Relaxed structures from a DFT study of As on Sb's site in GaAlSb2 (P-4m2)

They can include metastable forms and reference structures, such as a clean host or a free molecule. Learned potentials proposed many of the starting structures, and made any amorphous part.

A periodic cell (Al12AsGa12Sb23), relaxed in r2SCAN+rVV10:
48
Lattice="-4.3383 -8.6766 -6.1288 4.3383 -8.6766 6.1288 -8.6766 4.3383 6.1288" pbc="T T T"
Ga -4.334 -8.576 -6.046
Al -6.371 -6.506 -3.156
Al -2.292 -6.516 -3.159
Al -2.166 -10.865 -3.052
Sb -2.192 -8.663 -1.563
Sb -6.483 -8.65 -1.562
Sb -6.485 -4.363 -1.564
Sb -2.188 -4.364 -1.564
Sb -2.143 -13.033 -1.495
Ga -8.662 -8.661 -0.027
Ga -4.337 -8.684 -0.001
Ga -8.659 -4.351 -0.024
Ga -4.341 -4.34 -0.005
Ga 0.008 -13.118 0.088
As 0.006 -15.188 1.52
Sb -4.325 -10.851 1.522
Sb 0.016 -10.862 1.522
Sb -8.678 -6.509 1.516
Sb -4.349 -6.514 1.524
Sb 0.002 -6.512 1.512
Sb -8.716 -2.183 1.51
Sb -4.352 -2.17 1.519
Sb -0.006 -2.152 1.522
Al -6.497 -10.845 3.066
Al -2.154 -10.842 3.07
Al -6.521 -6.522 3.081
Al -2.17 -6.506 3.059
Al -6.537 -2.173 3.059
Al -2.178 -2.168 3.069
Sb -6.525 -12.996 4.63
Sb -6.525 -8.696 4.631
Sb -2.165 -8.671 4.602
Sb 2.189 -8.65 4.633
Sb -6.504 -4.34 4.599
Sb -2.169 -4.34 4.6
Sb -6.508 0 4.593
Ga -4.336 -8.68 6.13
Ga -0.002 -8.664 6.139
Ga -8.689 -4.345 6.103
Ga -4.335 -4.34 6.134
Ga 0.002 -4.342 6.127
Ga -8.689 0.003 6.11
Sb -4.324 -2.155 7.637
Sb -4.319 -6.51 7.657
Sb 0.041 -6.496 7.668
Al -6.488 -6.49 9.214
Al -2.15 -6.491 9.212
Al -6.499 -2.163 9.189

A periodic cell (Al24AsGa24Sb47), relaxed in r2SCAN+rVV10:
96
Lattice="8.6766 0 -12.2576 4.3383 13.0149 -6.1288 8.6766 4.3383 12.2576" pbc="T T T"
Al 10.841 10.846 -15.314
Sb 10.846 8.67 -13.779
Sb 10.868 13.04 -13.812
Sb 15.164 13.042 -13.813
Ga 8.676 8.658 -12.251
Ga 13.016 8.672 -12.255
Ga 13.017 13.01 -12.262
Ga 8.678 0.112 -12.175
Ga 8.678 4.229 -12.175
As 8.678 2.171 -10.735
Sb 8.68 6.473 -10.731
Sb 13.023 6.502 -10.733
Sb 8.673 10.846 -10.734
Sb 13.015 10.844 -10.735
Sb 17.36 15.194 -10.725
Al 6.644 2.17 -9.285
Al 10.712 2.167 -9.289
Al 6.512 6.509 -9.189
Al 10.849 6.506 -9.19
Al 10.844 10.846 -9.195
Al 15.186 10.849 -9.194
Al 6.501 10.866 -9.178
Sb 6.529 4.315 -7.687
Sb 10.821 4.311 -7.689
Sb 6.508 8.682 -7.652
Sb 10.846 8.678 -7.652
Sb 15.19 8.678 -7.652
Sb 10.85 13.012 -7.651
Sb 6.489 13.04 -7.625
Sb 15.185 13.015 -7.645
Ga 12.995 4.322 -6.154
Ga 4.357 0.004 -6.146
Ga 4.357 4.337 -6.148
Ga 8.677 4.339 -6.135
Ga 4.339 8.7 -6.122
Ga 8.678 8.676 -6.127
Ga 13.018 8.672 -6.13
Ga 8.678 13.013 -6.132
Ga 13.017 13.006 -6.118
Ga 17.354 13.012 -6.121
Sb 4.342 2.17 -4.614
Sb 8.681 2.167 -4.61
Sb 4.337 6.51 -4.609
Sb 8.675 6.505 -4.607
Sb 13.008 6.493 -4.621
Sb 8.678 10.844 -4.602
Sb 13.026 10.832 -4.592
Sb 17.356 10.841 -4.599
Sb 4.333 10.883 -4.599
Sb 12.994 15.18 -4.6
Sb 17.346 15.183 -4.601
Al 2.174 2.171 -3.067
Al 6.512 2.168 -3.067
Al 10.846 2.17 -3.06
Al 6.505 6.505 -3.066
Al 10.846 6.505 -3.066
Al 15.174 6.502 -3.067
Al 6.505 10.848 -3.061
Al 10.848 10.844 -3.06
Al 15.172 15.183 -3.061
Al 2.165 6.49 -3.05
Al 15.197 10.83 -3.041
Sb 2.15 4.317 -1.494
Sb 6.51 4.336 -1.523
Sb 10.85 4.339 -1.518
Sb 15.204 4.359 -1.491
Sb 6.507 8.675 -1.524
Sb 10.853 8.673 -1.52
Sb 15.205 8.652 -1.497
Sb 10.844 13.018 -1.523
Sb 15.183 13.012 -1.518
Ga 4.339 4.331 -0.001
Ga 8.679 4.336 0.004
Ga 13.018 4.342 0.008
Ga 8.679 8.676 -0.001
Ga 13.021 8.671 0.005
Ga 8.663 13.039 -0.019
Ga 13.013 13.014 0.006
Sb 4.289 2.164 1.522
Sb 8.699 6.508 1.526
Sb 13.064 6.508 1.535
Sb 13.016 10.844 1.528
Sb 8.669 10.86 1.506
Sb 13.016 15.185 1.528
Al 6.472 2.169 3.062
Al 6.521 6.508 3.063
Al 10.878 6.51 3.067
Al 10.839 10.857 3.058
Al 10.857 15.202 3.084
Sb 6.506 4.337 4.604
Sb 10.851 4.34 4.607
Sb 10.852 8.684 4.601
Sb 10.846 13.022 4.61
Ga 8.678 4.338 6.13
Ga 8.683 8.673 6.131
Sb 8.675 6.505 7.656

A periodic cell (Al12AsGa12Sb23), relaxed in HSE06:
48
Lattice="-4.3383 -8.6766 -6.1288 4.3383 -8.6766 6.1288 -8.6766 4.3383 6.1288" pbc="T T T"
Ga -4.335 -8.578 -6.041
Al -6.369 -6.505 -3.155
Al -2.292 -6.516 -3.162
Al -2.164 -10.865 -3.051
Sb -6.486 -8.652 -1.568
Sb -2.191 -8.662 -1.569
Sb -6.483 -4.361 -1.569
Sb -2.192 -4.366 -1.571
Sb -2.146 -13.035 -1.502
Ga -8.663 -8.663 -0.023
Ga -4.339 -8.681 -0.003
Ga -8.661 -4.348 -0.026
Ga -4.342 -4.341 0
Ga -0.014 -4.333 -0.021
Ga 0.006 -13.115 0.086
As 0.005 -15.185 1.523
Sb 0.018 -10.864 1.531
Sb -4.326 -10.848 1.526
Sb -8.679 -6.506 1.52
Sb -4.346 -6.516 1.532
Sb 0.001 -6.509 1.516
Sb -8.713 -2.186 1.518
Sb -4.353 -2.167 1.523
Sb -0.004 -2.155 1.531
Al -6.495 -10.845 3.068
Al -2.154 -10.843 3.067
Al -6.521 -6.523 3.078
Al -2.168 -6.506 3.061
Al -6.534 -2.172 3.06
Al -2.178 -2.168 3.066
Sb -6.529 -12.998 4.623
Sb -6.524 -8.695 4.625
Sb -2.168 -8.673 4.596
Sb 2.191 -8.649 4.628
Sb -6.508 -4.342 4.592
Sb -2.167 -4.339 4.595
Sb -6.507 0.001 4.587
Ga -4.337 -8.682 6.134
Ga -0.004 -8.661 6.137
Ga -8.69 -4.346 6.107
Ga -4.337 -4.337 6.132
Ga 0.001 -4.344 6.131
Sb -4.321 -2.158 7.645
Sb -4.319 -6.507 7.661
Sb 0.044 -6.498 7.677
Al -6.486 -6.49 9.215
Al -2.15 -6.491 9.21
Al -6.499 -2.164 9.186

A periodic cell (Al12AsGa12Sb23), relaxed in DD-RSH-CAM:
48
Lattice="-4.3383 -8.6766 -6.1288 4.3383 -8.6766 6.1288 -8.6766 4.3383 6.1288" pbc="T T T"
Ga -4.334 -8.578 -6.042
Al -6.369 -6.505 -3.155
Al -2.292 -6.516 -3.161
Al -2.164 -10.865 -3.051
Sb -6.486 -8.652 -1.577
Sb -2.191 -8.662 -1.577
Sb -6.483 -4.361 -1.578
Sb -2.191 -4.366 -1.579
Sb -2.146 -13.035 -1.511
Ga -8.663 -8.663 -0.023
Ga -4.339 -8.681 -0.003
Ga -8.661 -4.348 -0.026
Ga -4.341 -4.341 -0.001
Ga -0.014 -4.333 -0.021
Ga 0.006 -13.116 0.086
As 0.005 -15.185 1.532
Sb 0.018 -10.864 1.54
Sb -4.326 -10.848 1.535
Sb -8.679 -6.507 1.529
Sb -4.347 -6.516 1.541
Sb 0.001 -6.509 1.525
Sb -8.713 -2.186 1.527
Sb -4.353 -2.167 1.532
Sb -0.004 -2.155 1.539
Al -6.495 -10.845 3.068
Al -2.155 -10.843 3.067
Al -6.521 -6.523 3.079
Al -2.168 -6.506 3.061
Al -6.535 -2.172 3.06
Al -2.178 -2.168 3.066
Sb -6.528 -12.998 4.614
Sb -6.524 -8.695 4.617
Sb -2.167 -8.672 4.587
Sb 2.191 -8.649 4.619
Sb -6.507 -4.342 4.583
Sb -2.167 -4.339 4.586
Sb -6.507 0.001 4.578
Ga -4.337 -8.682 6.134
Ga -0.003 -8.662 6.137
Ga -8.69 -4.346 6.107
Ga -4.336 -4.337 6.132
Ga 0.001 -4.344 6.131
Sb -4.319 -6.508 7.67
Sb 0.044 -6.498 7.685
Sb -4.321 -2.158 7.654
Al -6.486 -6.49 9.215
Al -2.15 -6.491 9.21
Al -6.499 -2.164 9.187
